DFT results

Compound; Symmetry; System; Method; Result
Ti3VAl2N2; P3m1; neutral missing nitrogen atom (Va_{N}); r2SCAN; change in total supercell magnetisation on introducing a vacancy 0.43 Bohr magnetons
ZrNiSi2(131); Cmcm; -; the study of adsorption in HSE06+D4 (starting from r2SCAN's structures); H adsorption energy (HSE06+D4) -0.34 eV
YMg8Cu4(110); I4/mmm; -; r2SCAN; surface formation energy 1.0 J/m2
BaCuSi; P63/mmc; -; r2SCAN; average volume per atom 25 Å³/atom